First-principles data

| Formula | Space group | Case | Functional | Remark | Result |
|---|---|---|---|---|---|
| SiO₂ (amorphous, OH surface density 4.1/nm²) | - | etch step (*O)SiF3 + H2(g) → *OH + SiHF3(g) (H2 breaking the last Si-O back bond; once the site has reacted with 2 HF), initial d(Si-F) = 1.56, 1.57, 1.57 Å and d(Si-O) = 1.60 Å at the reacting Si, 1.60 Å bond broken, cell area 1.45 nm² | HSE06-D3(BJ)//r2SCAN+rVV10 | not checked against measurements; a better way to the gas may need less; one patch of a glass that a learned potential made; one site of one small amorphous model; the surface is metastable, as it has a lower form | energy required to desorb the volatile reaction product 0.43 eV |
| IGZO (InGaZnO₄) | No. 10 | Co-on-Ga substitution (Co_Ga), Ga and Zn ordered in rows, charge +1, spin 3/2, about Cs symmetry, nucleus: O with 1 Ga at 1.93 Å, 1 Co at 1.96 Å and 2 Zn at 2.03 Å, 1.96 Å from the atom with the most spin | hybrid DFT (HSE06) | the ground state is unsure | oxygen-17 hyperfine interaction tensor eigenvalue closest to zero -4.95 MHz; principal component of A(¹⁷O) with the second-largest magnitude 5.64 MHz; principal component of A(¹⁷O) with the largest absolute value -6.07 MHz; core-polarization contribution to the ¹⁷O isotropic hyperfine coupling constant -3.55 MHz |